Formula  Space group  System  Functional  Theoretical bandgap [eV]
CrTiN  P4/nmm  -  PBEsol+DMFT  0.00
CoMgGe  P4/nmm  (100) surface, d$_{slab}$ = 13.4 Å  r2SCAN+rVV10  0.00
PbCu$_4$Pt$_3$  P$\bar{1}$  -  HSE  0.00
Ni$_3$Sc$_2$Y  P4/mmm  -  PBEsol+DMFT  0.00